| crystal | space group | system | method | result |
|---|---|---|---|---|
| Ti2AlC MAX phase | P63/mmc | neutral Al vacancy, Al-rich | r2SCAN | defect formation enthalpy ΔHf 3.0 eV |
| Zr7N8 | P-1 | - | r2SCAN | magnetic moment 0.0 Bohr magnetons per atom |
| Mg3B2N4 | C222 | - | HSE06 | calculated energy gap 3.8 eV |
| Sc6WN8 | Fm-3m | temperature: 1200, phases: crystal | r2SCAN | volume of the crystal at 1200 K from ab initio molecular dynamics 12.30 Å³ per atom |
| Ca2Pd5O12 | P-1 | - | r2SCAN | cell volume per atom 13 Å³ per atom |
| ZnPtO3 | R-3 | - | the study of doping limits (r2SCAN, against HSE06's band edges) | n-type doping limit (E_CBM − EF) 1.37 eV; p-type pinning energy relative to the VBM 0.56 eV |
| Y2Hf7N10 | C2/m | - | r2SCAN | bulk modulus B 186 GPa |
| K5Th4Ir12Si12 | Cmmm | - | r2SCAN+rVV10 | cell volume per atom 24 Å³ per atom |
| HgPt4Te3 | R-3m | - | r2SCAN | mass per unit volume 12.19 g cm⁻³; atomisation energy per atom 3.98 eV per atom; electronic density of states at the Fermi level N(EF) 0.47 per eV per atom |
| rhombohedral Sb2Te3 | - | scheme: MBD-FI, parts: layers | HSE06+TS (on r2SCAN+rVV10's structures) | interlayer binding energy at the HSE06+TS level 17.0 meV/Å^2 |
| Be5Sb2Te4 | I41/amd | - | r2SCAN+rVV10 | bulk modulus B 59 GPa |
| CsCuHfSe2S | Cmcm | - | HSE06 | calculated energy gap 1.4 eV |